Simulation summary

| formula | space group | system | expt. | theory | result |
|---|---|---|---|---|---|
| RuTa3N4 | #164 | with the lattice vectors of Mo3RuN4 | - | r²SCAN | electronic DOS in a window of about ±0.2 eV centered on the Fermi energy 0.469 states/eV per atom |
| Ti2FeIr2PdAl2 | P-4m2 | +2% biaxial strain in the (001) plane | - | LAK | electronic DOS in a window of about ±0.2 eV centered on the Fermi energy 0.444 states/eV per atom; spin polarisation in the vicinity of the Fermi level 16.95 %; maximum local spin moment 1.861 Bohr magnetons |
| V2O | #164 | - | - | PBEsol | electronic DOS in a window of about ±0.2 eV centered on the Fermi energy 0.694 states/eV per atom; mean Fermi speed 2.566 10⁵ m/s |
| ZrWFe2 | P4/mmm | - | - | rMS-RPBEl | electronic DOS in a window of about ±0.2 eV centered on the Fermi energy 0.681 states/eV per atom; mean Fermi speed 3.517 10⁵ m/s; spin polarisation in the vicinity of the Fermi level 53.99 %; maximum local spin moment 1.392 Bohr magnetons |
| Ir3Si2 | P-3m1 | - | - | PBEsol | electronic DOS in a window of about ±0.2 eV centered on the Fermi energy 0.204 states/eV per atom; G_Hill 112.9 GPa; VRH-averaged elastic modulus E 296.8 GPa; stiffness matrix element C11 440.8 GPa; stiffness matrix element C12 196.1 GPa; stiffness matrix element C13 212.2 GPa |
| Ni3Pd3GeSi2 | #174 | - | - | LAK | electronic DOS in a window of about ±0.2 eV centered on the Fermi energy 0.267 states/eV per atom |
| Mo4HfSc | #216 | - | - | r²SCAN | electronic DOS in a window of about ±0.2 eV centered on the Fermi energy 0.714 states/eV per atom |
| AlAgTe2 | #31 | -1.6% equibiaxial strain in (100) | - | rev-vdW-DF2 | electronic DOS in a window of about ±0.2 eV centered on the Fermi energy 0.040 states/eV per atom; energy difference ΔE with respect to the unstrained lattice 3.134 meV atom⁻¹; average in-plane normal stress (+ tensile, − compressive) -0.943 GPa |
| D022 Pt3V | - | +1% equibiaxial strain in (100) | unstrained Pt3V (phase not stated): ordered moment 1 μB (for V, 1.7 K, atomically ordered) | PBEsol | electronic DOS in a window of about ±0.2 eV centered on the Fermi energy 0.928 states/eV per atom; mean Fermi speed 3.115 10⁵ m/s; spin polarisation in the vicinity of the Fermi level 26.87 %; maximum local spin moment 0.551 Bohr magnetons; energy difference ΔE with respect to the unstrained lattice 2.844 meV atom⁻¹; average in-plane normal stress (+ tensile, − compressive) 3.218 GPa |
| Ni2Nb | #191 | under an applied pressure of 12 GPa | - | HSE06 | electronic DOS in a window of about ±0.2 eV centered on the Fermi energy 0.856 states/eV per atom; mean Fermi speed 4.890 10⁵ m/s |
| IrTa3 | #223 | with the lattice vectors of Mo3Ir | - | BEEF-vdW | electronic DOS in a window of about ±0.2 eV centered on the Fermi energy 0.440 states/eV per atom |
| rock-salt InSe | Fm-3m | +3% uniaxial strain along [001] | - | LDA | electronic DOS in a window of about ±0.2 eV centered on the Fermi energy 0.442 states/eV per atom; mean Fermi speed 9.035 10⁵ m/s; energy difference ΔE with respect to the unstrained lattice 3.581 meV atom⁻¹; uniaxial stress σ (positive in tension) 1.480 GPa |